Calculated properties

We ran GGA-PBEsol on BaAgAsO4 (P-42c) and found that its directional harmonic mean hole mass ⟨1/m_h*⟩⁻¹ is 2.087 mₑ and its median photon energy of the optical transitions is 8.473 eV.
We ran GLLB-SC on Zn3SeTe2 (C222, orthorhombic) (+1.5% biaxial strain in the (001) plane) and found that its directional harmonic mean hole mass ⟨1/m_h*⟩⁻¹ is 0.230 mₑ.
We ran GGA-PBEsol on BaPbTe2 (P4/mmm) (remark: doubtful) and found that its directional harmonic mean hole mass ⟨1/m_h*⟩⁻¹ is 0.426 mₑ.
We ran GGA-PBEsol on Cd6STe5 (P3m1, trigonal) and found that its directional harmonic mean hole mass ⟨1/m_h*⟩⁻¹ is 0.142 mₑ, its Hill-averaged shear modulus G_H is 13.78 GPa, its Young's modulus E in the Hill approximation is 37.38 GPa, its stiffness matrix element C11 is 62.33 GPa and its stiffness matrix element C12 is 35.77 GPa.
We ran GGA-PBEsol on CaB2Te4 (I4/m, tetragonal) (remark: doubtful: the gap is so narrow that the bands may be inverted) and found that its directional harmonic mean hole mass ⟨1/m_h*⟩⁻¹ is 0.510 mₑ.
We ran HSE06 hybrid DFT on Ga2SeSTe (Cc, monoclinic) (remark: doubtful) and found that its directional harmonic mean hole mass ⟨1/m_h*⟩⁻¹ is 0.536 mₑ.
We ran rVV10 on C2N4O4Se3 (C2/c) and found that its directional harmonic mean hole mass ⟨1/m_h*⟩⁻¹ is 2.281 mₑ.
When ScHI2 (R3m, rhombohedral) (+1.5% shear strain between [1-100] and [0001]) is calculated with optB88-vdW, the directional harmonic mean hole mass ⟨1/m_h*⟩⁻¹ is 0.940 mₑ.
We ran r2SCAN meta-GGA on Sr2Sc2O5 (P4/mmm, tetragonal) (-3% uniaxial strain along [100]) (remark: doubtful) and found that its directional harmonic mean hole mass ⟨1/m_h*⟩⁻¹ is 1.181 mₑ.
When Pb2Cd2SSe3 (Cm, monoclinic) (at 3 GPa) is calculated with WC, the directional harmonic mean hole mass ⟨1/m_h*⟩⁻¹ is 0.430 mₑ.
We ran revTPSS on CuGa2PS2 (I-4m2) and found that its directional harmonic mean hole mass ⟨1/m_h*⟩⁻¹ is 0.328 mₑ.
When Ba3SrNb2O9 (P-3m1, trigonal) (+2.25% shear strain between [0001] and [11-20]) is calculated with GGA-PBEsol (remark: doubtful), the directional harmonic mean hole mass ⟨1/m_h*⟩⁻¹ is 1.859 mₑ.
We ran r2SCAN meta-GGA on Pb3SeO6 (R-3) (on the lattice of Ba3SeO6) and found that its directional harmonic mean hole mass ⟨1/m_h*⟩⁻¹ is 0.939 mₑ.
We ran GGA-PBEsol on SrTiN2O8 (C2/c) (-3.6% biaxial strain in the (100) plane) and found that its directional harmonic mean hole mass ⟨1/m_h*⟩⁻¹ is 1.470 mₑ, its total energy per atom referenced to zero strain is 17.25 meV/atom and its half-trace of the in-plane stress tensor (compression negative) is -6.337 GPa.
We ran r2SCAN+D3(BJ) on CF3I (Cmce, orthorhombic) (at 0.5 GPa) and found that its directional harmonic mean hole mass ⟨1/m_h*⟩⁻¹ is 1.679 mₑ.
When C5H5ClISb (P2_1/m, monoclinic) is calculated with r2SCAN+D3(BJ), the directional harmonic mean hole mass ⟨1/m_h*⟩⁻¹ is 0.978 mₑ.
When ordered CdSe0.2Te0.8 (I-4, tetragonal) is calculated with DFT-LDA, the directional harmonic mean hole mass ⟨1/m_h*⟩⁻¹ is 0.104 mₑ.
When YbOCl (R-3m) (-3% uniaxial strain along [11-20], other dimensions held) is calculated with rev-vdW-DF2 (remark: 4f levels left out), the directional harmonic mean hole mass ⟨1/m_h*⟩⁻¹ is 1.653 mₑ, the total energy per atom referenced to zero strain is 8.122 meV/atom and the tension-positive uniaxial stress is -4.682 GPa.
When ZnAl3AsTe4 (P1, triclinic) is calculated with GGA-PBEsol, the directional harmonic mean hole mass ⟨1/m_h*⟩⁻¹ is 0.280 mₑ.
We ran r2SCAN meta-GGA on ordered In0.25Ga0.75N (R3m, rhombohedral) (+1.5% shear strain between [0001] and [1-100]) and found that its directional harmonic mean hole mass ⟨1/m_h*⟩⁻¹ is 0.398 mₑ, its total energy per atom referenced to zero strain is 0.657 meV/atom and its τ is 1.109 GPa.
When CS2 (carbon disulfide) (Cmce, orthorhombic) is calculated with DFT-LDA (remark: doubtful: it relaxed to a cell whose proportions differ from the given one's by over 8%), the directional harmonic mean hole mass ⟨1/m_h*⟩⁻¹ is 0.884 mₑ.
When RbCaCO3F (P-6m2, hexagonal) is calculated with GGA-PBEsol (remark: doubtful), the directional harmonic mean hole mass ⟨1/m_h*⟩⁻¹ is 1.505 mₑ.
We ran GGA-PBEsol on NaYAg2Cl6 (R3) (at 6 GPa) (remark: doubtful: it relaxed to a cell whose proportions differ from the given one's by over 8%) and found that its directional harmonic mean hole mass ⟨1/m_h*⟩⁻¹ is 1.143 mₑ.
When W3CrO12 (Cm) (at 10 GPa) is calculated with r2SCAN meta-GGA (remark: doubtful), the directional harmonic mean hole mass ⟨1/m_h*⟩⁻¹ is 1.579 mₑ.
When Li3LuAs2 (P-3m1, trigonal) is calculated with r2SCAN meta-GGA, the directional harmonic mean hole mass ⟨1/m_h*⟩⁻¹ is 0.276 mₑ.
We ran GGA-PBEsol on V2MoO8 (Cmm2) and found that its directional harmonic mean hole mass ⟨1/m_h*⟩⁻¹ is 1.880 mₑ and its median photon energy of the optical transitions is 4.269 eV.
When WMo2Se6 (P-6m2) (+3% biaxial strain in the (0001) plane) is calculated with rev-vdW-DF2, the directional harmonic mean hole mass ⟨1/m_h*⟩⁻¹ is 0.895 mₑ, the total energy per atom referenced to zero strain is 23.08 meV/atom and the half-trace of the in-plane stress tensor (compression negative) is 5.657 GPa.
When MgZnGa2Al2O8 (Imm2) (-0.5% biaxial strain in the (001) plane) is calculated with GGA-PBEsol (remark: doubtful), the directional harmonic mean hole mass ⟨1/m_h*⟩⁻¹ is 1.973 mₑ.
When C14H24Si2 (C2/m, monoclinic) (at 0.5 GPa) is calculated with AK13 (remark: doubtful), the directional harmonic mean hole mass ⟨1/m_h*⟩⁻¹ is 5.071 mₑ.
We ran GGA-PBEsol on Cs2PdTe2 (Immm, orthorhombic) and found that its directional harmonic mean hole mass ⟨1/m_h*⟩⁻¹ is 0.627 mₑ.
When TiSn2S5Se (Cm, monoclinic) is calculated with TM (remark: doubtful), the directional harmonic mean hole mass ⟨1/m_h*⟩⁻¹ is 0.389 mₑ.
When C6H10INO2 (P-1, triclinic) (at 4 GPa) is calculated with r2SCAN+D3(BJ), the directional harmonic mean hole mass ⟨1/m_h*⟩⁻¹ is 2.432 mₑ.